First-principles data

Formula  Symmetry  Functional  Remark  Thermopower of the undoped material at 300 K assuming DOS-proportional scattering [μV K⁻¹]  Thermopower of the undoped material at 600 K assuming DOS-proportional scattering [μV K⁻¹]  Thermopower of the undoped material at 900 K assuming DOS-proportional scattering [μV K⁻¹]
As4HfNi3PdTi2  Pm, No. 6  HSE06 + SOC  -  4  9  15
orthorhombic Ca2Sn  -  r²SCAN + SOC  The undoped crystal's own electrons and holes change the coefficient by 10 μV/K or more up to 10¹⁹ per cm³ at 600 K and up to 10²⁰ at 900 K, and the second set's often at heavier doping and lower temperature too. Those values, of which some even have their sign reversed, hang on the gap, and on giving electrons and holes the same relaxation time. r2SCAN usually makes a gap too narrow. HSE06 gives these bands a gap of 0.37 eV  -188  -16  24